{"compound": "Cd3Zn2STe4", "space_group": "Cm", "system": "-3.6% biaxial strain in the (010) plane, other dimensions held", "method": "HSE", "computed smallest direct gap [eV]": 1.884, "energy relative to the unstrained cell [meV/atom]": 28.34, "mean in-plane stress, positive in tension [GPa]": -4.436}
{"compound": "CdI2-type S2Si", "method": "CAM-B3LYP", "computed smallest direct gap [eV]": 5.803}
{"compound": "AlF6Ta", "space_group": "No. 225", "method": "r2SCANh", "computed smallest direct gap [eV]": 4.163}
{"compound": "RbHS", "space_group": "P21/m", "method": "MN15-L", "computed smallest direct gap [eV]": 3.193}
{"compound": "ilmenite-type O3TiZn", "space_group": "No. 148", "method": "HISS", "computed smallest direct gap [eV]": 5.555, "measured": "band gap = 3.1 eV"}
{"compound": "O4SiZr", "space_group": "No. 141", "system": "+2% (110) biaxial strain, out-of-plane dimension fixed", "method": "vdW-DF2", "computed smallest direct gap [eV]": 4.526}
{"compound": "BiInO6SbSc", "space_group": "No. 146", "method": "DD-PBE0", "computed smallest direct gap [eV]": 4.812}
{"compound": "ordered Hg0.25Mg0.75Te", "space_group": "No. 38", "method": "rSCAN", "computed smallest direct gap [eV]": 1.377}
{"compound": "Br6HfIn2", "space_group": "No. 12", "method": "DFT-LDA", "computed smallest direct gap [eV]": 2.599}
{"compound": "chalcopyrite CuInSe2", "space_group": "I-42d", "system": "at 4 GPa", "method": "mBJ", "computed smallest direct gap [eV]": 0.596, "measured": "CuInSe2 (chalcopyrite, I-42d) at ambient pressure: band gap = 1.02 eV (approximate)"}
{"compound": "La2O3", "space_group": "No. 148", "method": "AM05", "computed smallest direct gap [eV]": 3.929, "measured": "La2O3 (C-form, Ia-3): optical gap = 5.6 eV (film, onset of strong absorption, UV absorption edge)"}
{"compound": "CsIr3Rb2S6", "space_group": "No. 8", "system": "+2% (001) biaxial strain, out-of-plane dimension fixed", "method": "DD-RSH-CAM", "computed smallest direct gap [eV]": 2.811}
{"compound": "CuGaI4", "space_group": "No. 82", "system": "at 2 gigapascals", "method": "r2SCAN+SOC", "computed smallest direct gap [eV]": 1.790}
{"compound": "Ga2MgTe4", "space_group": "No. 111", "method": "M06-SX", "computed smallest direct gap [eV]": 1.622}
{"compound": "Ba4PbO5", "space_group": "I4", "system": "+3% biaxial strain in the (001) plane", "method": "evGW0@r2SCAN", "computed smallest direct gap [eV]": 3.685}
{"compound": "GePbS6Se2Zr2", "space_group": "No. 8", "system": "at 6 gigapascals", "method": "PBEsol0", "computed smallest direct gap [eV]": 1.755}
{"compound": "Al2B2GaN5", "space_group": "No. 44", "method": "r²SCAN", "computed smallest direct gap [eV]": 3.408}
{"compound": "AlAsBGa2N3", "space_group": "No. 6", "method": "PBEsol+D3(BJ)", "computed smallest direct gap [eV]": 0.157}
{"compound": "Ag2AuO4TiTl", "space_group": "No. 111", "method": "HSE", "computed smallest direct gap [eV]": 2.167}
{"compound": "Fr2ZnTe2", "space_group": "Ibam", "method": "HSE", "computed smallest direct gap [eV]": 2.571}
{"compound": "O8P2PbZr", "space_group": "No. 164", "system": "in the unit cell of BaZrP2O8", "method": "MS-PBEl", "computed smallest direct gap [eV]": 4.116}
{"compound": "ordered Ga0.75Al0.25P0.5As0.5", "space_group": "No. 42", "system": "applied [010]–[001] shear of +1.8%", "method": "DD-RSH-CAM", "computed smallest direct gap [eV]": 2.044}
{"compound": "PbO2", "space_group": "C2/m", "system": "at 6 GPa", "method": "r2SCAN+SOC", "remark": "doubtful: the gap is so narrow that the bands may be crossed or inverted", "computed smallest direct gap [eV]": 0.103}
{"compound": "cubic GaN", "system": "under uniaxial strain of +1.5% in the [111] direction", "method": "HSE", "computed smallest direct gap [eV]": 2.884, "measured": "unstrained GaN (cubic, F-43m): band gap = 3.23 eV (300 K)"}